Calculations on La3PdAg2 (space group Cmmm, no. 65) with r²SCAN yield an elastic constant C44 of 13.8 GPa, an elastic constant C55 of 18.0 GPa and an elastic constant C66 of 11.6 GPa. Calculations on C10H18N2S2 (space group C2/c) with r2SCAN+rVV10 yield an energy above the hull (EAH) of 125 meV per atom, a cohesive energy per atom of 4.32 eV per atom and a theoretical density of 1.30 g cm⁻³. Calculations on La2RhAu3Ga4 (space group P-4m2) with r²SCAN yield a DOS at the Fermi level (SOC included) of 0.54 per eV per atom. Calculations on C24H26N4Ni2O16 (space group P-1) with r2SCAN+rVV10 yield a nearest-neighbour bond length d(Ni–O) of 1.98 angstrom.